Simulation summary

| Compound | Space group | Case | Method | Result |
|---|---|---|---|---|
| Ga₃O₃(PO₄) | No. 160 | native oxygen interstitial (Oᵢ), in the growth regime where the defect forms most readily | r2SCAN with HSE06 band edges | formation energy with Fermi level at valence band top (charge +2) 1.72 eV; formation energy with Fermi level at valence band top (charge +1) 2.23 eV; formation energy with Fermi level at valence band top (charge 0) 4.05 eV; formation energy with Fermi level at valence band top (charge -1) 6.98 eV; formation energy with Fermi level at valence band top (charge -2) 10.01 eV |
| Sr₅Ga₆O₁₄ | No. 14 | strontium-site lanthanum (La_Sr), 4e position (0.41, 0.75, 0.0), grown under conditions most conducive to this defect | r2SCAN with HSE06 band edges | formation energy with Fermi level at valence band top (charge +1) -3.24 eV; formation energy with Fermi level at valence band top (charge 0) 1.48 eV; formation energy with Fermi level at valence band top (charge -1) 6.23 eV |